Computed values

EtOH adsorbed on hydroxylated bixbyite Y2O3(111), with 3.1 bridging OH per nm², not dissociated, surface concentration 0.52E14 cm-2; HSE06-D3//r2SCAN+rVV10 (remark: not checked against measurements; at best metastable, as a reacted form is lower in r2SCAN+rVV10; a bond of the surface opens); adsorption energy (negative if bound): -1.28 eV